CAM-B3LYP gives cotunnite HfO2 a computed width of the largest electronic gap close to E_F of 8.238 eV and a computed E_LUMO − E_HOMO of 8.238 eV. Measurements on HfO2 (phase not stated) find a band gap of 5.68 eV (approximate value). HSE12s gives RbBeCl3 (No. 12) a computed width of the largest electronic gap close to E_F of 7.013 eV and a computed E_LUMO − E_HOMO of 7.013 eV.